Computed values

platinum nickel germanide (PtNiGe2) (Pmn21), [010], [001] shear strain component = +3.6% by DFT-PBE => computed Eg 0.00 eV